First-principles data

NaHHf2O5 in Cm; r²SCAN; me* 0.64 m₀
AgAl3 in R-3m, on the lattice of NiAl3; GGA-PBEsol; mean carrier speed at the Fermi energy 9.134 10⁵ m/s